Q: What does PBEsol give for InWN2 (P-6m2)?
A: The formation energy per atom is -0.36 eV per atom.

Q: What does r²SCAN give for the (001) surface of Hf3CoRh2Bi3 (Pnma)?
A: The surface energy σ is 0.95 J/m².